Simulation summary

We ran r2SCAN + Boltzmann transport with a constant mean free path on Pd3Bi intermetallic (Pmma, No. 51) (r2SCAN-relaxed structure, c < b < a) (remark: not checked against measurements) and found that its transverse orbital magnetoresistance Δρ/ρ (averaged over three axes, with field times mean free path at 100 T nm) is 2.8 %, its transverse orbital magnetoresistance Δρ/ρ (averaged over three axes, with field times mean free path at 1000 T nm) is 57 %, its longitudinal orbital magnetoresistance Δρ/ρ (averaged over three axes, with field times mean free path at 100 T nm) is 1.5 % and its longitudinal orbital magnetoresistance Δρ/ρ (averaged over three axes, with field times mean free path at 1000 T nm) is 20 %.

We ran PBEsol + Boltzmann transport with a constant mean free path on Y2Ir3Ge5 (yttrium iridium germanide) (Ibam, No. 72) (after r2SCAN structural relaxation, unit cell with c < a < b) (remark: not checked against measurements) and found that its transverse orbital magnetoresistance Δρ/ρ (averaged over three axes, with field times mean free path at 100 T nm) is 4.3 %, its transverse orbital magnetoresistance Δρ/ρ (averaged over three axes, with field times mean free path at 1000 T nm) is 89 %, its longitudinal orbital magnetoresistance Δρ/ρ (averaged over three axes, with field times mean free path at 100 T nm) is 2.1 % and its longitudinal orbital magnetoresistance Δρ/ρ (averaged over three axes, with field times mean free path at 1000 T nm) is 27 %.

When TaPtTe5 (tantalum platinum telluride) (Cmcm, No. 63) (r2SCAN-relaxed structure, a < b < c) is calculated with r2SCAN + Boltzmann transport with a constant mean free path (remark: not checked against measurements; without dispersion, so weakly bound layers or chains may lie too far apart), the transverse orbital magnetoresistance Δρ/ρ (averaged over three axes, with field times mean free path at 100 T nm) is 2.4 %, the transverse orbital magnetoresistance Δρ/ρ (averaged over three axes, with field times mean free path at 1000 T nm) is 60 %, the longitudinal orbital magnetoresistance Δρ/ρ (averaged over three axes, with field times mean free path at 100 T nm) is 1.1 % and the longitudinal orbital magnetoresistance Δρ/ρ (averaged over three axes, with field times mean free path at 1000 T nm) is 14 %.

When CaPd2Ge2 (I4/mmm) (r2SCAN structure) is calculated with r2SCAN + Boltzmann transport with a constant mean free path (remark: not checked against measurements), the transverse orbital magnetoresistance Δρ/ρ (averaged over three axes, with field times mean free path at 100 T nm) is 1.2 %, the transverse orbital magnetoresistance Δρ/ρ (averaged over three axes, with field times mean free path at 1000 T nm) is 35 %, the longitudinal orbital magnetoresistance Δρ/ρ (averaged over three axes, with field times mean free path at 100 T nm) is 0.67 % and the longitudinal orbital magnetoresistance Δρ/ρ (averaged over three axes, with field times mean free path at 1000 T nm) is 17 %.

When Mg3Ir intermetallic (P6_3/mmc, No. 194) (geometry optimized at the r²SCAN level) is calculated with LAK + Boltzmann transport with a constant mean free path (remark: not checked against measurements), the transverse orbital magnetoresistance Δρ/ρ (averaged over three axes, with field times mean free path at 100 T nm) is 1.2 %, the transverse orbital magnetoresistance Δρ/ρ (averaged over three axes, with field times mean free path at 1000 T nm) is 29 %, the longitudinal orbital magnetoresistance Δρ/ρ (averaged over three axes, with field times mean free path at 100 T nm) is 0.79 % and the longitudinal orbital magnetoresistance Δρ/ρ (averaged over three axes, with field times mean free path at 1000 T nm) is 14 %.

When LaAg3Al2 intermetallic (P6/mmm, No. 191) (geometry optimized at the r²SCAN level) is calculated with LAK + Boltzmann transport with a constant mean free path (remark: not checked against measurements), the transverse orbital magnetoresistance Δρ/ρ (averaged over three axes, with field times mean free path at 100 T nm) is 2.1 %, the transverse orbital magnetoresistance Δρ/ρ (averaged over three axes, with field times mean free path at 1000 T nm) is 53 %, the longitudinal orbital magnetoresistance Δρ/ρ (averaged over three axes, with field times mean free path at 100 T nm) is 1.0 % and the longitudinal orbital magnetoresistance Δρ/ρ (averaged over three axes, with field times mean free path at 1000 T nm) is 19 %.

When B2 YIn (geometry optimized at the r²SCAN level) is calculated with r2SCAN + Boltzmann transport with a constant mean free path (remark: not checked against measurements), the transverse orbital magnetoresistance Δρ/ρ (averaged over three axes, with field times mean free path at 100 T nm) is 0.74 %, the transverse orbital magnetoresistance Δρ/ρ (averaged over three axes, with field times mean free path at 1000 T nm) is 49 %, the longitudinal orbital magnetoresistance Δρ/ρ (averaged over three axes, with field times mean free path at 100 T nm) is 0.14 % and the longitudinal orbital magnetoresistance Δρ/ρ (averaged over three axes, with field times mean free path at 1000 T nm) is 4.2 %.

We ran r2SCAN + Boltzmann transport with a constant mean free path on NiSi2P3 (Imm2) (r2SCAN structure, axes a < c < b) (remark: not checked against measurements) and found that its transverse orbital magnetoresistance Δρ/ρ (averaged over three axes, with field times mean free path at 100 T nm) is 1.3 %, its transverse orbital magnetoresistance Δρ/ρ (averaged over three axes, with field times mean free path at 1000 T nm) is 41 %, its longitudinal orbital magnetoresistance Δρ/ρ (averaged over three axes, with field times mean free path at 100 T nm) is 0.55 % and its longitudinal orbital magnetoresistance Δρ/ρ (averaged over three axes, with field times mean free path at 1000 T nm) is 17 %.

We ran HSE06 + Boltzmann transport with a constant mean free path on Ca (Im-3m) (r2SCAN structure) (remark: not checked against measurements; the lattice has imaginary phonons at 295 K in one or more functionals) and found that its transverse orbital magnetoresistance Δρ/ρ (averaged over three axes, with field times mean free path at 100 T nm) is 2.8 %, its transverse orbital magnetoresistance Δρ/ρ (averaged over three axes, with field times mean free path at 1000 T nm) is 47 %, its longitudinal orbital magnetoresistance Δρ/ρ (averaged over three axes, with field times mean free path at 100 T nm) is 2.3 % and its longitudinal orbital magnetoresistance Δρ/ρ (averaged over three axes, with field times mean free path at 1000 T nm) is 37 %.

When Li2CuAs (lithium copper arsenide) (P6_3/mmc, No. 194) (geometry optimized at the r²SCAN level) is calculated with r2SCAN + SOC + Boltzmann transport with a constant mean free path (remark: not checked against measurements), the transverse orbital magnetoresistance Δρ/ρ (averaged over three axes, with field times mean free path at 100 T nm) is 3.1 %, the transverse orbital magnetoresistance Δρ/ρ (averaged over three axes, with field times mean free path at 1000 T nm) is 74 %, the longitudinal orbital magnetoresistance Δρ/ρ (averaged over three axes, with field times mean free path at 100 T nm) is 0.14 % and the longitudinal orbital magnetoresistance Δρ/ρ (averaged over three axes, with field times mean free path at 1000 T nm) is 1.8 %.

When LuNiSi2 (lutetium nickel silicide) (Cmcm, No. 63) (r²SCAN meta-GGA geometry, axes labelled b, c, a from longest to shortest) is calculated with r2SCAN + Boltzmann transport with a constant mean free path (remark: not checked against measurements), the transverse orbital magnetoresistance Δρ/ρ (averaged over three axes, with field times mean free path at 100 T nm) is 1.9 %, the transverse orbital magnetoresistance Δρ/ρ (averaged over three axes, with field times mean free path at 1000 T nm) is 45 %, the longitudinal orbital magnetoresistance Δρ/ρ (averaged over three axes, with field times mean free path at 100 T nm) is 0.86 % and the longitudinal orbital magnetoresistance Δρ/ρ (averaged over three axes, with field times mean free path at 1000 T nm) is 16 %.

We ran LAK + Boltzmann transport with a constant mean free path on Zr2Cd intermetallic (I4/mmm, No. 139) (geometry optimized at the r²SCAN level) (remark: not checked against measurements) and found that its transverse orbital magnetoresistance Δρ/ρ (averaged over three axes, with field times mean free path at 100 T nm) is 1.3 %, its transverse orbital magnetoresistance Δρ/ρ (averaged over three axes, with field times mean free path at 1000 T nm) is 52 %, its longitudinal orbital magnetoresistance Δρ/ρ (averaged over three axes, with field times mean free path at 100 T nm) is 0.68 % and its longitudinal orbital magnetoresistance Δρ/ρ (averaged over three axes, with field times mean free path at 1000 T nm) is 16 %.

When D022 NbPd3 (I4/mmm) (r2SCAN structure) is calculated with PBEsol + Boltzmann transport with a constant mean free path (remark: not checked against measurements), the transverse orbital magnetoresistance Δρ/ρ (averaged over three axes, with field times mean free path at 100 T nm) is 0.40 %, the transverse orbital magnetoresistance Δρ/ρ (averaged over three axes, with field times mean free path at 1000 T nm) is 22 %, the longitudinal orbital magnetoresistance Δρ/ρ (averaged over three axes, with field times mean free path at 100 T nm) is 0.19 % and the longitudinal orbital magnetoresistance Δρ/ρ (averaged over three axes, with field times mean free path at 1000 T nm) is 12 %.

When BaMg2Si2 (barium magnesium silicide) (I4/mmm, No. 139) (geometry optimized at the r²SCAN level) is calculated with HSE06 + Boltzmann transport with a constant mean free path (remark: not checked against measurements), the transverse orbital magnetoresistance Δρ/ρ (averaged over three axes, with field times mean free path at 100 T nm) is 3.4 %, the transverse orbital magnetoresistance Δρ/ρ (averaged over three axes, with field times mean free path at 1000 T nm) is 120 %, the longitudinal orbital magnetoresistance Δρ/ρ (averaged over three axes, with field times mean free path at 100 T nm) is 1.2 % and the longitudinal orbital magnetoresistance Δρ/ρ (averaged over three axes, with field times mean free path at 1000 T nm) is 13 %.

We ran LAK + Boltzmann transport with a constant mean free path on skutterudite-type NiP3 (geometry optimized at the r²SCAN level) (remark: not checked against measurements) and found that its transverse orbital magnetoresistance Δρ/ρ (averaged over three axes, with field times mean free path at 100 T nm) is 3.3 %, its transverse orbital magnetoresistance Δρ/ρ (averaged over three axes, with field times mean free path at 1000 T nm) is 75 %, its longitudinal orbital magnetoresistance Δρ/ρ (averaged over three axes, with field times mean free path at 100 T nm) is 1.4 % and its longitudinal orbital magnetoresistance Δρ/ρ (averaged over three axes, with field times mean free path at 1000 T nm) is 25 %.

We ran PBEsol + Boltzmann transport with a constant mean free path on B19 MoPt (DFT-r2SCAN optimised structure, b0 < a0 < c0) (remark: not checked against measurements) and found that its transverse orbital magnetoresistance Δρ/ρ (averaged over three axes, with field times mean free path at 100 T nm) is 0.78 %, its transverse orbital magnetoresistance Δρ/ρ (averaged over three axes, with field times mean free path at 1000 T nm) is 26 %, its longitudinal orbital magnetoresistance Δρ/ρ (averaged over three axes, with field times mean free path at 100 T nm) is 0.27 % and its longitudinal orbital magnetoresistance Δρ/ρ (averaged over three axes, with field times mean free path at 1000 T nm) is 5.9 %.